Computed values

Compound	Case	Theory	Remark	²⁷Al Fermi contact coupling A_iso [MHz]	²⁷Al anisotropic hyperfine constant b (A∥ = a + 2b) [MHz]
sapphire (alumina)	N_i, charge +2, spin 1/2, about C1 symmetry, nucleus: Al with 6 O at 1.81 to 2.03 Å, 2.55 Å from the atom with the most spin	PBEsol on HSE06 geometries	a lower, rearranged state exists; the isotropic part lacks core polarization	32.9	2.86
w-aluminum nitride	C_N-Vac_N complex, charge +1, spin 1/2, about Cs symmetry, nucleus: Al with 3 N at 1.90 to 1.92 Å and 1 C at 1.99 Å, 5.98 Å from the atom with the most spin	DD-PBE0 on HSE06 geometries	the isotropic part lacks core polarization	29.1	3.83